First-principles data

Within r²SCAN+U, K2CoPt2O6 (C2/m) is found to have a quadrupole coupling size (Co) of 113 MHz and a highest NQR line (Co) of 24.1 MHz. RbAgCdCl4 (P21/m) was studied in r²SCAN+rVV10 shifted to the HSE06 gap, where its refractive index at long wavelengths equals 1.75, its electronic permittivity equals 3.07, its refractive index at 589 nm equals 1.78, its birefringence at long wavelengths equals 0.045, its birefringence at 589 nm equals 0.047 and its Abbe number equals 37. Within r²SCAN+U+rVV10, RbTl2CrCl6 (P21/c) is found to have a mean Bader charge (Rb) of 0.86 e, a mean Bader charge (Tl) of 0.75 e, a mean Bader charge (Cr) of 1.68 e and a mean Bader charge (Cl) of -0.68 e. Cu9Ag (Cmmm) was studied in r2SCAN meta-GGA, where its plasma frequency equals 8.44 eV, its rms Fermi velocity equals 10.8 ×10⁵ m/s, its resistivity times mean free path equals 7.76 ×10⁻¹⁶ Ω m², its lowest plasma frequency equals 8.36 eV, its highest plasma frequency equals 8.54 eV and its resistivity times mean free path along best axis equals 7.67 ×10⁻¹⁶ Ω m². Within r²SCAN+rVV10, C4H5AgN2 (P21/c) is found to have a bulk modulus of 24 GPa. Within r2SCAN meta-GGA, Sc6NiAg2 (Amm2) is found to have a magnetisation of 0.17 T and a spin polarisation at Fermi level of 20 %. FeNi2Pt (I-4m2) was studied in r2SCAN meta-GGA, where its absorption of a small sphere in water (400 to 700 nm) equals 11 μm²/μm³ and its absorption of a small sphere in water (700 to 1350 nm) equals 4.1 μm²/μm³. Within r²SCAN+rVV10, Na2Pa2ZrSe6 (C2/m) is found to have a net magnetic moment of 0.0 μB/atom. Zr2AlSn3 (Amm2) was studied in r2SCAN meta-GGA, where its interband ε2 (3 eV) equals 21 and its interband ε2 (5 eV) equals 14. Nb4InB2P (P-6m2) was studied in r2SCAN meta-GGA, where its shear modulus equals 107 GPa, its Young's modulus equals 266 GPa, its Poisson ratio equals 0.24, its density equals 7.27 g/cm³, its hydrostatic bulk modulus equals 173 GPa and its universal anisotropy index equals 0.23. Sn4AsTe2Se (P2/m) was studied in r²SCAN+rVV10, where its plasma frequency equals 4.11 eV, its rms Fermi velocity equals 7.37 ×10⁵ m/s, its resistivity times mean free path equals 23.3 ×10⁻¹⁶ Ω m², its lowest plasma frequency equals 3.88 eV, its highest plasma frequency equals 4.24 eV and its resistivity times mean free path along best axis equals 21.6 ×10⁻¹⁶ Ω m². Within r2SCAN meta-GGA, Sr2BiPtO6 (C2/m) is found to have a sizes of spin moments (with spin-orbit coupling, Pt) of 0.35 μB. Within r²SCAN+U, quadruple perovskite SmCu3Mn4O12 (Im-3) is found to have an electrons per atom (filled shells, Sm 5d) of 1.2, a band centre from the Fermi level (filled shells, Sm 5d) of -4.33 eV, an electrons per atom (filled shells, Cu 3d) of 9.2, a band centre from the Fermi level (filled shells, Cu 3d) of -4.23 eV, an electrons per atom (filled shells, Mn 3d) of 4.8 and a band centre from the Fermi level (filled shells, Mn 3d) of -4.98 eV. Within r2SCAN meta-GGA, CaPd4ZnGa2 (R-3m) is found to have a colour CIELAB (L*) of 81, a colour CIELAB (a*) of 1, a colour CIELAB (b*) of 14 and a colour CIELAB (C*) of 14. Within r2SCAN meta-GGA, WRh6Pt (C2/m) is found to have a reflectance (450 nm) of 70 %, a reflectance (550 nm) of 73 %, a reflectance (633 nm) of 75 % and a reflectance (650 nm) of 75 %. Within HSE06 hybrid DFT, LaI2F (R3m) is found to have a calculated band gap of 3.7 eV. Pd8Cu (I4/mmm) was studied in r2SCAN meta-GGA, where its reflectance (450 nm) equals 68 %, its reflectance (550 nm) equals 70 %, its reflectance (633 nm) equals 73 % and its reflectance (650 nm) equals 73 %. Within r2SCAN meta-GGA, TmCuGe (P63/mmc) is found to have an electrons per atom (filled shells, Ge 4p) of 3.5 and a band centre from the Fermi level (filled shells, Ge 4p) of -2.97 eV. CuCdGe2O6 (C2/c) was studied in r²SCAN+U, where its energy above hull equals 37 meV/atom and its density equals 5.40 g/cm³. NaLi3FeH6 (R-3m) was studied in r2SCAN meta-GGA, where its mean electron effective mass equals 1.00 m_e. Ag2SiTe3 (P21/c) was studied in r²SCAN+rVV10, where its field gradient Vzz (Si) equals -1.59 ×10²¹ V/m² and its field gradient's asymmetry (Si) equals 0.57. ZrCo4Sn (F-43m) was studied in r2SCAN meta-GGA, where its absorption of a small sphere in water (400 to 700 nm) equals 12 μm²/μm³ and its absorption of a small sphere in water (700 to 1350 nm) equals 2.9 μm²/μm³. Within r2SCAN meta-GGA, Y3AlSi3 (Cmcm) is found to have a nearest neighbours (Si–Si) of 2.43 Å, a nearest neighbours (Al–Si) of 2.65 Å and a nearest neighbours (Y–Si) of 2.97 Å. Ba2Eu2Cu2Ti2O11 (P4/mmm) was studied in r2SCAN meta-GGA, where its log moment slope with log volume equals 0.13 and its hydrostatic bulk modulus equals 141 GPa. Within r²SCAN+U+rVV10, K3WBr2Cl6 (C2/m) is found to have a field gradient Vzz (W) of 29.4 ×10²¹ V/m², a field gradient's asymmetry (W) of 0.57, a field gradient Vzz (Br) of 4.02 ×10²¹ V/m², a field gradient's asymmetry (Br) of 0.06, a quadrupole coupling size (Br) of 30.0 MHz and a highest NQR line (Br) of 15.0 MHz. Within r²SCAN+rVV10, Cs2LiCrS4 (Fddd) is found to have a mean Bader basin volume (Cs) of 38.4 Å³, a mean Bader basin volume (Li) of 3.3 Å³, a mean Bader basin volume (Cr) of 10.0 Å³ and a mean Bader basin volume (S) of 35.5 Å³. RbKMnS3 (P-1) was studied in HSE06 hybrid DFT, where its calculated least direct gap equals 1.24 eV. La3Ni7Zn2 (R-3m) was studied in r2SCAN meta-GGA, where its field gradient Vzz (Zn) equals -6.10 ×10²¹ V/m², its field gradient's asymmetry (Zn) equals 0.00, its quadrupole coupling size (Zn) equals 18.0 MHz and its highest NQR line (Zn) equals 5.40 MHz. Within r2SCAN meta-GGA, CsTl2F7 (Cmmm) is found to have an electrons per atom (filled shells, Cs 5p) of 5.9, a band centre from the valence band top (filled shells, Cs 5p) of -3.89 eV, an electrons per atom (filled shells, Tl 6s) of 0.6, a band centre from the valence band top (filled shells, Tl 6s) of -4.45 eV, an electrons per atom (filled shells, Tl 6p) of 0.5 and a band centre from the valence band top (filled shells, Tl 6p) of -2.32 eV. LiSeH·H2O (C2/m) was studied in HSE06 hybrid DFT, where its calculated band gap equals 4.6 eV. SrFePuO6 (P-31c) was studied in r²SCAN+U shifted to the HSE06 gap, where its refractive index at long wavelengths equals 2.20, its electronic permittivity equals 4.86, its refractive index at 589 nm equals 2.38, its birefringence at long wavelengths equals 0.241, its birefringence at 589 nm equals 0.337 and its Abbe number equals 6.0. NiPd9Zn2 (P4/mmm) was studied in r²SCAN + SOC, where its orbital moments (spins along c, Ni) equals 0.072 μB and its orbital moments (spins along a, Ni) equals 0.096 μB.